DFT results

Sc2PdAl8 (P4/mmm) by r²SCAN -> reflectance (450 nm) 61 %, reflectance (550 nm) 58 %, reflectance (633 nm) 55 %, reflectance (650 nm) 54 %
ErGa$_{3}$ (Pm$\bar{3}$m, #221) by r²SCAN -> reflectance (450 nm) 72 %, reflectance (550 nm) 71 %, reflectance (633 nm) 69 %, reflectance (650 nm) 69 %
InSn$_{2}$Bi (P4/mmm, #123) by r2SCAN+rVV10 -> reflectance (450 nm) 79 %, reflectance (550 nm) 79 %, reflectance (633 nm) 80 %, reflectance (650 nm) 81 %
Sr$_{2}$Au$_{4}$Zn$_{3}$Ga (P$\bar{4}$m2, #115) by r²SCAN -> reflectance (450 nm) 70 %, reflectance (550 nm) 71 %, reflectance (633 nm) 70 %, reflectance (650 nm) 70 %
La$_{2}$MgCu$_{4}$Ga$_{3}$ (P$\bar{4}$m2, #115) by r²SCAN -> reflectance (450 nm) 51 %, reflectance (550 nm) 50 %, reflectance (633 nm) 58 %, reflectance (650 nm) 60 %
MgNi$_{7}$Sb$_{2}$ (I4/mmm, #139) by r²SCAN -> reflectance (450 nm) 54 %, reflectance (550 nm) 62 %, reflectance (633 nm) 68 %, reflectance (650 nm) 68 %
PdAl$_{4}$Ge (I4$_{1}$/amd, #141) by r²SCAN -> reflectance (450 nm) 65 %, reflectance (550 nm) 60 %, reflectance (633 nm) 58 %, reflectance (650 nm) 57 %
La$_{5}$Au (P4/mmm, #123) by r²SCAN -> reflectance (450 nm) 67 %, reflectance (550 nm) 62 %, reflectance (633 nm) 63 %, reflectance (650 nm) 64 %
Ca2Rh3Si (P63/mmc) by r²SCAN -> reflectance (450 nm) 52 %, reflectance (550 nm) 58 %, reflectance (633 nm) 57 %, reflectance (650 nm) 57 %
Y$_{5}$PSe$_{5}$ (C2/m, #12) by r2SCAN+rVV10 -> reflectance (450 nm) 19 %, reflectance (550 nm) 14 %, reflectance (633 nm) 8 %, reflectance (650 nm) 8 %
LaPtZnGa2 (Imm2) by r²SCAN -> reflectance (450 nm) 47 %, reflectance (550 nm) 56 %, reflectance (633 nm) 64 %, reflectance (650 nm) 65 %
Mg4Zn3 (R-3) by r²SCAN -> reflectance (450 nm) 83 %, reflectance (550 nm) 82 %, reflectance (633 nm) 79 %, reflectance (650 nm) 81 %
Bi3Se4 (C2/m) by r2SCAN+rVV10 -> reflectance (450 nm) 53 %, reflectance (550 nm) 50 %, reflectance (633 nm) 45 %, reflectance (650 nm) 45 %
MgRhIn$_{4}$ (I4/mcm, #140) by r²SCAN -> reflectance (450 nm) 57 %, reflectance (550 nm) 58 %, reflectance (633 nm) 56 %, reflectance (650 nm) 56 %
Ba3YbRu2O9 (P63/mmc) by r²SCAN -> reflectance (450 nm) 19 %, reflectance (550 nm) 18 %, reflectance (633 nm) 18 %, reflectance (650 nm) 18 %
Sr2NiCuSn4 (Amm2) by r²SCAN -> reflectance (450 nm) 48 %, reflectance (550 nm) 45 %, reflectance (633 nm) 44 %, reflectance (650 nm) 45 %
Ru$_{2}$ZrGa (P4/mmm, #123) by r²SCAN -> reflectance (450 nm) 48 %, reflectance (550 nm) 47 %, reflectance (633 nm) 41 %, reflectance (650 nm) 40 %
Ti4AgAu (P4/mmm) by r²SCAN -> reflectance (450 nm) 59 %, reflectance (550 nm) 60 %, reflectance (633 nm) 59 %, reflectance (650 nm) 59 %
LaMg5Ge2 (Immm) by r²SCAN -> reflectance (450 nm) 57 %, reflectance (550 nm) 53 %, reflectance (633 nm) 56 %, reflectance (650 nm) 57 %
Ba$_{2}$Ag$_{6}$ZnGa (R$\bar{3}$m, #166) by r²SCAN -> reflectance (450 nm) 50 %, reflectance (550 nm) 64 %, reflectance (633 nm) 67 %, reflectance (650 nm) 66 %
Rb$_{3}$Cu$_{2}$F$_{6}$ (I4/mmm, #139) by r2SCAN+U -> reflectance (450 nm) 4 %, reflectance (550 nm) 4 %, reflectance (633 nm) 3 %, reflectance (650 nm) 3 %
Ta$_{3}$WMo$_{8}$ (Immm, #71) by r²SCAN -> reflectance (450 nm) 58 %, reflectance (550 nm) 55 %, reflectance (633 nm) 58 %, reflectance (650 nm) 58 %
Nb$_{6}$WIr (Amm2, #38) by r²SCAN -> reflectance (450 nm) 58 %, reflectance (550 nm) 64 %, reflectance (633 nm) 66 %, reflectance (650 nm) 67 %
Cu3AlTe4 (P-43m) by r²SCAN -> reflectance (450 nm) 20 %, reflectance (550 nm) 12 %, reflectance (633 nm) 4 %, reflectance (650 nm) 4 %
NdMn$_{12}$ (I$\bar{4}$m2, #119) by r²SCAN -> reflectance (450 nm) 47 %, reflectance (550 nm) 46 %, reflectance (633 nm) 50 %, reflectance (650 nm) 50 %
Sc$_{3}$Cu$_{2}$Ga$_{7}$ (R$\bar{3}$m, #166) by r²SCAN -> reflectance (450 nm) 59 %, reflectance (550 nm) 58 %, reflectance (633 nm) 60 %, reflectance (650 nm) 60 %
Sc$_{6}$InAl (P4/mmm, #123) by r²SCAN -> reflectance (450 nm) 41 %, reflectance (550 nm) 54 %, reflectance (633 nm) 61 %, reflectance (650 nm) 60 %
PdPt$_{5}$Cu$_{6}$ (P2/m, #10) by r²SCAN -> reflectance (450 nm) 54 %, reflectance (550 nm) 61 %, reflectance (633 nm) 67 %, reflectance (650 nm) 68 %
Nb12RuIn3 (Pmmm) by r²SCAN -> reflectance (450 nm) 59 %, reflectance (550 nm) 62 %, reflectance (633 nm) 65 %, reflectance (650 nm) 65 %
YInAl2 (P4/mmm) by r²SCAN -> reflectance (450 nm) 67 %, reflectance (550 nm) 69 %, reflectance (633 nm) 64 %, reflectance (650 nm) 63 %
BaSrIrCu (R3m, #160) by r2SCAN+rVV10 -> reflectance (450 nm) 45 %, reflectance (550 nm) 39 %, reflectance (633 nm) 40 %, reflectance (650 nm) 41 %
NaRe$_{2}$O$_{2}$Cl$_{6}$ (Immm, #71) by r2SCAN+rVV10 -> reflectance (450 nm) 31 %, reflectance (550 nm) 39 %, reflectance (633 nm) 44 %, reflectance (650 nm) 44 %